Crystal & Space group & Functional & Formation energy [eV/atom] \\
\hline
Fr2RbZrOF5 & I4mm & r²SCAN & -3.34 \\